Calculated properties

| crystal | case | theory | remark | BE(Cu 2p3/2) relative to the Fermi edge with single-line experimental calibration [eV] | Cu 2p3/2 core-level shift with respect to the substrate line [eV] |
|---|---|---|---|---|---|
| bare Cu(110) | surface Cu atom (bonded to H and 7 Cu; level with the adsorbate-free surface's top heavy atom; one of 2 alike) beside the adsorbed product of the step H2 → H* + H* (H2 dissociates at a bond to H), coverage 0.93 per nm² | PBEsol ΔSCF on r2SCAN+rVV10 geometries | the product may have lower forms | 932.61 | -0.20 |